First-principles data

Calculations on monoclinic Ba3In2Bi3Sb [Cm] with r2SCAN yield a mean distance from Bi to its 3 nearest neighbours of 3.198 Å and a mean distance from Sb to its 3 nearest neighbours of 3.001 Å.